1. ZrS2 (P21/c): PET-OMAD-S (machine-learned potential) energy per atom referenced to the P42/nmc structure -165.9 meV/atom